{"compound": "TiV2C3", "space_group": "Immm", "system": "spin-orbit: if heavy", "method": "r2SCAN", "ω_log (r2SCAN, with any SOC correction) [meV]": 30.9, "London magnetic penetration depth of the defect-free crystal (r2SCAN plus any SOC correction) [nm]": 50, "ξ0 (clean limit, r2SCAN + any SOC correction) [nm]": 42, "r2SCAN pairing gap variation over the Fermi surface, with spin-orbit correction if any [%]": 71, "r2SCAN λ⟨ω²⟩ with spin-orbit correction where applied [meV²]": 1262}
{"compound": "hexagonal Al₄GaNb", "space_group": "P6₃22, hexagonal", "system": "spin-orbit: if heavy", "method": "r2SCAN", "ω_log (r2SCAN, with any SOC correction) [meV]": 14.7, "London magnetic penetration depth of the defect-free crystal (r2SCAN plus any SOC correction) [nm]": 93, "ξ0 (clean limit, r2SCAN + any SOC correction) [nm]": 8, "r2SCAN pairing gap variation over the Fermi surface, with spin-orbit correction if any [%]": 34, "r2SCAN λ⟨ω²⟩ with spin-orbit correction where applied [meV²]": 573, "pair-breaking current density in the absence of defects [MA/cm²]": 147}
{"compound": "hexagonal C₉Mo₅Sc₄", "space_group": "P6̄m2, hexagonal", "system": "spin-orbit: if heavy", "method": "r2SCAN", "ω_log (r2SCAN, with any SOC correction) [meV]": 24.5, "London magnetic penetration depth of the defect-free crystal (r2SCAN plus any SOC correction) [nm]": 85, "ξ0 (clean limit, r2SCAN + any SOC correction) [nm]": 3, "r2SCAN pairing gap variation over the Fermi surface, with spin-orbit correction if any [%]": 59, "r2SCAN λ⟨ω²⟩ with spin-orbit correction where applied [meV²]": 2474}
{"compound": "rhombohedral Al₅Ga₄", "space_group": "R3̄m, rhombohedral", "system": "spin-orbit: if heavy", "method": "r2SCAN", "ω_log (r2SCAN, with any SOC correction) [meV]": 15.0, "London magnetic penetration depth of the defect-free crystal (r2SCAN plus any SOC correction) [nm]": 25, "ξ0 (clean limit, r2SCAN + any SOC correction) [nm]": 308, "r2SCAN pairing gap variation over the Fermi surface, with spin-orbit correction if any [%]": 37, "r2SCAN λ⟨ω²⟩ with spin-orbit correction where applied [meV²]": 281}
{"compound": "Ba4As3", "space_group": "I-43d", "system": "spin-orbit: if heavy", "method": "r2SCAN", "ω_log (r2SCAN, with any SOC correction) [meV]": 8.9, "London magnetic penetration depth of the defect-free crystal (r2SCAN plus any SOC correction) [nm]": 157, "ξ0 (clean limit, r2SCAN + any SOC correction) [nm]": 280, "r2SCAN λ⟨ω²⟩ with spin-orbit correction where applied [meV²]": 50}
{"compound": "hexagonal B₁₂MoNb₄Sc", "space_group": "P6/mmm, hexagonal", "system": "spin-orbit: if heavy", "method": "r2SCAN", "ω_log (r2SCAN, with any SOC correction) [meV]": 16.1, "London magnetic penetration depth of the defect-free crystal (r2SCAN plus any SOC correction) [nm]": 57, "ξ0 (clean limit, r2SCAN + any SOC correction) [nm]": 13, "r2SCAN pairing gap variation over the Fermi surface, with spin-orbit correction if any [%]": 61, "r2SCAN λ⟨ω²⟩ with spin-orbit correction where applied [meV²]": 1463}
{"compound": "ZrTi2O", "space_group": "Cmmm", "system": "spin-orbit: if heavy", "method": "r2SCAN", "ω_log (r2SCAN, with any SOC correction) [meV]": 25.9, "r2SCAN λ⟨ω²⟩ with spin-orbit correction where applied [meV²]": 286}
{"compound": "tetragonal MoNb₂Se", "space_group": "P4/nmm, tetragonal", "system": "spin-orbit: if heavy", "method": "r2SCAN", "ω_log (r2SCAN, with any SOC correction) [meV]": 17.2, "London magnetic penetration depth of the defect-free crystal (r2SCAN plus any SOC correction) [nm]": 73, "ξ0 (clean limit, r2SCAN + any SOC correction) [nm]": 28, "r2SCAN pairing gap variation over the Fermi surface, with spin-orbit correction if any [%]": 54, "r2SCAN λ⟨ω²⟩ with spin-orbit correction where applied [meV²]": 336}
{"compound": "rhombohedral Be₆Cu", "space_group": "R3̄, rhombohedral", "system": "spin-orbit: if heavy", "method": "r2SCAN", "ω_log (r2SCAN, with any SOC correction) [meV]": 35.8, "London magnetic penetration depth of the defect-free crystal (r2SCAN plus any SOC correction) [nm]": 35, "ξ0 (clean limit, r2SCAN + any SOC correction) [nm]": 8243, "r2SCAN λ⟨ω²⟩ with spin-orbit correction where applied [meV²]": 784}
{"compound": "orthorhombic H₅P₂Pd₁₂", "space_group": "Pmm2, orthorhombic", "system": "spin-orbit: if heavy", "method": "r2SCAN", "ω_log (r2SCAN, with any SOC correction) [meV]": 20.4, "London magnetic penetration depth of the defect-free crystal (r2SCAN plus any SOC correction) [nm]": 62, "ξ0 (clean limit, r2SCAN + any SOC correction) [nm]": 41, "r2SCAN pairing gap variation over the Fermi surface, with spin-orbit correction if any [%]": 155, "r2SCAN λ⟨ω²⟩ with spin-orbit correction where applied [meV²]": 965}
{"compound": "Al2Ti6N9H2", "space_group": "P-3m1", "system": "spin-orbit: if heavy", "method": "r2SCAN", "ω_log (r2SCAN, with any SOC correction) [meV]": 30.3, "London magnetic penetration depth of the defect-free crystal (r2SCAN plus any SOC correction) [nm]": 67, "ξ0 (clean limit, r2SCAN + any SOC correction) [nm]": 54, "r2SCAN pairing gap variation over the Fermi surface, with spin-orbit correction if any [%]": 26, "r2SCAN λ⟨ω²⟩ with spin-orbit correction where applied [meV²]": 989}
{"compound": "tetragonal N₄NbTi₃", "space_group": "I4/mmm, tetragonal", "system": "spin-orbit: if heavy", "method": "r2SCAN", "ω_log (r2SCAN, with any SOC correction) [meV]": 25.6, "London magnetic penetration depth of the defect-free crystal (r2SCAN plus any SOC correction) [nm]": 36, "ξ0 (clean limit, r2SCAN + any SOC correction) [nm]": 19, "r2SCAN pairing gap variation over the Fermi surface, with spin-orbit correction if any [%]": 36, "r2SCAN λ⟨ω²⟩ with spin-orbit correction where applied [meV²]": 1319}
{"compound": "tetragonal LiNb₂Pd", "space_group": "P4/nmm, tetragonal", "system": "spin-orbit: if heavy", "method": "r2SCAN", "ω_log (r2SCAN, with any SOC correction) [meV]": 15.6, "London magnetic penetration depth of the defect-free crystal (r2SCAN plus any SOC correction) [nm]": 58, "ξ0 (clean limit, r2SCAN + any SOC correction) [nm]": 76, "r2SCAN pairing gap variation over the Fermi surface, with spin-orbit correction if any [%]": 64, "r2SCAN λ⟨ω²⟩ with spin-orbit correction where applied [meV²]": 263, "Bc(0 K) [mT]": 58}
{"compound": "ZrNb13N", "space_group": "P4/mmm", "system": "spin-orbit: if heavy", "method": "r2SCAN", "ω_log (r2SCAN, with any SOC correction) [meV]": 12.7, "London magnetic penetration depth of the defect-free crystal (r2SCAN plus any SOC correction) [nm]": 50, "ξ0 (clean limit, r2SCAN + any SOC correction) [nm]": 13, "r2SCAN pairing gap variation over the Fermi surface, with spin-orbit correction if any [%]": 28, "r2SCAN λ⟨ω²⟩ with spin-orbit correction where applied [meV²]": 397, "Bc(0 K) [mT]": 354}
{"compound": "trigonal PS₂", "space_group": "P3̄m1, trigonal", "system": "spin-orbit: if heavy", "method": "r2SCAN", "ω_log (r2SCAN, with any SOC correction) [meV]": 19.0, "London magnetic penetration depth of the defect-free crystal (r2SCAN plus any SOC correction) [nm]": 60, "ξ0 (clean limit, r2SCAN + any SOC correction) [nm]": 37, "r2SCAN pairing gap variation over the Fermi surface, with spin-orbit correction if any [%]": 83, "r2SCAN λ⟨ω²⟩ with spin-orbit correction where applied [meV²]": 483}
{"compound": "orthorhombic C₇Ca", "space_group": "Cmmm, orthorhombic", "system": "spin-orbit: if heavy", "method": "r2SCAN", "ω_log (r2SCAN, with any SOC correction) [meV]": 26.8, "London magnetic penetration depth of the defect-free crystal (r2SCAN plus any SOC correction) [nm]": 52, "ξ0 (clean limit, r2SCAN + any SOC correction) [nm]": 27, "r2SCAN pairing gap variation over the Fermi surface, with spin-orbit correction if any [%]": 67, "r2SCAN λ⟨ω²⟩ with spin-orbit correction where applied [meV²]": 5128}
{"compound": "tetragonal Mg₃RuY₂", "space_group": "P4/mmm, tetragonal", "system": "spin-orbit: if heavy", "method": "r2SCAN", "ω_log (r2SCAN, with any SOC correction) [meV]": 16.1, "r2SCAN λ⟨ω²⟩ with spin-orbit correction where applied [meV²]": 85}
{"compound": "cubic BeCuSi", "space_group": "F4̄3m, cubic", "system": "spin-orbit: if heavy", "method": "r2SCAN", "ω_log (r2SCAN, with any SOC correction) [meV]": 16.9, "London magnetic penetration depth of the defect-free crystal (r2SCAN plus any SOC correction) [nm]": 32, "ξ0 (clean limit, r2SCAN + any SOC correction) [nm]": 248, "r2SCAN pairing gap variation over the Fermi surface, with spin-orbit correction if any [%]": 24, "r2SCAN λ⟨ω²⟩ with spin-orbit correction where applied [meV²]": 574}
{"compound": "tetragonal CN₂OSc₄", "space_group": "P4/mmm, tetragonal", "system": "spin-orbit: if heavy", "method": "r2SCAN", "ω_log (r2SCAN, with any SOC correction) [meV]": 48.1, "r2SCAN λ⟨ω²⟩ with spin-orbit correction where applied [meV²]": 691}
{"compound": "rhombohedral ScZr₂", "space_group": "R3̄m, rhombohedral", "system": "spin-orbit: if heavy", "method": "r2SCAN", "ω_log (r2SCAN, with any SOC correction) [meV]": 13.7, "London magnetic penetration depth of the defect-free crystal (r2SCAN plus any SOC correction) [nm]": 78, "ξ0 (clean limit, r2SCAN + any SOC correction) [nm]": 25, "r2SCAN pairing gap variation over the Fermi surface, with spin-orbit correction if any [%]": 59, "r2SCAN λ⟨ω²⟩ with spin-orbit correction where applied [meV²]": 226}
{"compound": "Ti6Si2B", "space_group": "P-62m", "system": "spin-orbit: if heavy", "method": "r2SCAN", "ω_log (r2SCAN, with any SOC correction) [meV]": 28.6, "r2SCAN λ⟨ω²⟩ with spin-orbit correction where applied [meV²]": 224}
{"compound": "tetragonal CuLi₂Si₂", "space_group": "I4₁/amd, tetragonal", "system": "spin-orbit: if heavy", "method": "r2SCAN", "ω_log (r2SCAN, with any SOC correction) [meV]": 27.6, "r2SCAN λ⟨ω²⟩ with spin-orbit correction where applied [meV²]": 334}
{"compound": "tetragonal Cd₂Ga₂Ni₃Pd", "space_group": "P4/mmm, tetragonal", "system": "spin-orbit: if heavy", "method": "r2SCAN", "ω_log (r2SCAN, with any SOC correction) [meV]": 11.6, "r2SCAN λ⟨ω²⟩ with spin-orbit correction where applied [meV²]": 67}
{"compound": "rhombohedral BNNb₃", "space_group": "R3̄, rhombohedral", "system": "spin-orbit: if heavy", "method": "r2SCAN", "ω_log (r2SCAN, with any SOC correction) [meV]": 23.9, "London magnetic penetration depth of the defect-free crystal (r2SCAN plus any SOC correction) [nm]": 73, "ξ0 (clean limit, r2SCAN + any SOC correction) [nm]": 42, "r2SCAN pairing gap variation over the Fermi surface, with spin-orbit correction if any [%]": 28, "r2SCAN λ⟨ω²⟩ with spin-orbit correction where applied [meV²]": 847}